Calculated properties

a-InGaZnO (In:Ga:Zn = 1:3:2), O atom (bonded to 2 Ga and 1 Zn; 3.67 Å from the defect) at an O vacancy holding one H (charge +1; as H on metal; the missing O was bonded to 3 Ga and 1 Zn; nearest metals Ga at 1.8 Å, Ga at 2.2 Å, Ga at 2.3 Å, Zn at 2.3 Å and Ga at 2.9 Å)
functional: r2SCAN
remark: such values missed their lab check; a learned potential made the glass
C_Q (e²qQ/h) of ¹⁷O: 5.51 MHz
EFG tensor asymmetry: 0.62

a-InGaZnO (In:Ga:Zn = 2:2:1), O atom (bonded to 3 Ga at 1.85 to 2.02 Å), defect-free quenched configuration #5
functional: LAK on r2SCAN geometries
remark: such values missed their lab check; a learned potential made the glass
C_Q (e²qQ/h) of ¹⁷O: 3.89 MHz

a-InGaZnO (In:Ga:Zn = 2:1:1), O atom (bonded to 3 In and 1 Zn; 3.78 Å from the defect) at an O vacancy (charge +2; the missing O was bonded to 4 In; nearest metals In at 2.1 Å, In at 2.2 Å, In at 2.6 Å, In at 2.9 Å and In at 3.5 Å)
functional: r2SCAN
remark: such values missed their lab check; a learned potential made the glass
C_Q (e²qQ/h) of ¹⁷O: -3.19 MHz
EFG tensor asymmetry: 0.38

InGaZnO<sub>4</sub> in the amorphous state, O atom (bonded to 1 In, 1 Ga and 2 Zn; 3.83 Å from the defect) at interstitial H (charge -1; as H on metal; nearest metals Ga at 1.8 Å, In at 2.0 Å, Zn at 2.3 Å, Ga at 2.9 Å and In at 3.2 Å)
functional: HSE06 on r2SCAN geometries
remark: such values missed their lab check; a learned potential made the glass; usually not the lowest form at this charge; includes a lasting rearrangement of the glass
C_Q (e²qQ/h) of ¹⁷O: 1.31 MHz

amorphous In-Ga mixed oxide with a molar In-to-Ga ratio of 3:1, O atom (bonded to 2 In and 1 Ga; 2.95 Å from the defect) at an O vacancy holding one H (charge +1; as H on metal; the missing O was bonded to 3 In and 1 Ga; nearest metals In at 2.1 Å, In at 2.4 Å, In at 2.5 Å, Ga at 3.2 Å and Ga at 3.4 Å)
functional: HSE06 on r2SCAN geometries
remark: such values missed their lab check; a learned potential made the glass; includes a lasting rearrangement of the glass
C_Q (e²qQ/h) of ¹⁷O: 5.26 MHz

a-InGaZnO (In:Ga:Zn = 4:2:3), O atom (neighbours Ga at 1.82 Å (which has 4 O), Zn at 1.99 Å (5 O), In at 2.08 Å (6 O); 3.38 Å from the defect) at an O vacancy (charge 0; the missing O was bonded to 1 In and 2 Ga; nearest metals Ga at 1.5 Å, In at 1.7 Å, Ga at 2.9 Å, In at 3.0 Å and Zn at 3.2 Å)
functional: HSE06 on r2SCAN geometries
remark: such values missed their lab check; a learned potential made the glass
C_Q (e²qQ/h) of ¹⁷O: 5.06 MHz
EFG tensor asymmetry: 0.46

amorphous Ga-Zn mixed oxide with a molar Ga-to-Zn ratio of 2:1, O atom (bonded to 2 Ga and 1 Zn; 3.40 Å from the defect) at an O vacancy holding one H (charge -1; as H on metal; the missing O was bonded to 2 Ga and 1 Zn; nearest metals Ga at 1.3 Å, Ga at 2.0 Å, Zn at 2.1 Å, Ga at 3.1 Å and Ga at 3.3 Å)
functional: HSE06 on r2SCAN geometries
remark: such values missed their lab check; a learned potential made the glass; metals trap two of the electrons, and in HSE06 such forms are almost never as stable as charge +1
C_Q (e²qQ/h) of ¹⁷O: 5.35 MHz

amorphous Ga-Zn mixed oxide with a molar Ga-to-Zn ratio of 1:5, O atom (bonded to 4 Zn; 3.63 Å from the defect) at interstitial H (charge +1; as a hydroxyl; nearest metals Zn at 2.6 Å, Zn at 2.7 Å, Zn at 2.8 Å, Zn at 3.0 Å and Zn at 3.0 Å)
functional: LAK on r2SCAN geometries
remark: such values missed their lab check; a learned potential made the glass; includes a lasting rearrangement of the glass
C_Q (e²qQ/h) of ¹⁷O: -2.25 MHz

a-InGaZnO (In:Ga:Zn = 1:2:1), O atom (bonded to 1 In, 1 Ga and 1 Zn; 3.91 Å from the defect) at an O vacancy holding one H (charge -1; as H on metal; the missing O was bonded to 1 In and 2 Ga; nearest metals In at 1.6 Å, Ga at 1.7 Å, Ga at 2.0 Å, Zn at 3.4 Å and In at 3.8 Å)
functional: LAK on r2SCAN geometries
remark: such values missed their lab check; a learned potential made the glass; metals trap two of the electrons, and in HSE06 such forms are almost never as stable as charge +1
C_Q (e²qQ/h) of ¹⁷O: 3.54 MHz

a-InGaZnO (In:Ga:Zn = 5:1:3), O atom (bonded to 3 In and 1 Zn; 2.83 Å from the defect) at an O vacancy holding one H (charge +1; as H on metal; the missing O was bonded to 2 In, 1 Ga and 1 Zn; nearest metals In at 2.0 Å, In at 2.2 Å, Zn at 2.5 Å, Ga at 2.8 Å and Zn at 3.6 Å)
functional: r2SCAN
remark: such values missed their lab check; a learned potential made the glass; the structure isn't a minimum in HSE06
C_Q (e²qQ/h) of ¹⁷O: 1.92 MHz
EFG tensor asymmetry: 0.87

amorphous In-Zn oxide (In:Zn = 5:1), O atom (bonded to 3 In and 1 Zn; to 4 In and 1 Zn without the defect; 3.32 Å from the defect) at an O vacancy (charge 0; the missing O was bonded to 4 In; nearest metals In at 1.8 Å, In at 2.0 Å, In at 2.8 Å, In at 2.8 Å and In at 3.7 Å)
functional: r2SCAN
remark: such values missed their lab check; a learned potential made the glass; the structure isn't a minimum in HSE06; it may ionize in a larger cell; includes a lasting rearrangement of the glass
C_Q (e²qQ/h) of ¹⁷O: -1.78 MHz
EFG tensor asymmetry: 0.13

amorphous Ga-Zn oxide (Ga:Zn = 1:1), O atom (bonded to 3 Ga; 2.38 Å from the defect) (the lower in coupling of 2 such) at interstitial H (charge -1; as a hydroxyl; nearest metals Ga at 2.4 Å, Zn at 2.4 Å, Ga at 2.7 Å, Ga at 2.8 Å and Ga at 2.8 Å)
functional: LAK on r2SCAN geometries
remark: such values missed their lab check; a learned potential made the glass; metals trap two of the electrons, and in HSE06 such forms are almost never as stable as charge +1; includes a lasting rearrangement of the glass
C_Q (e²qQ/h) of ¹⁷O: 4.57 MHz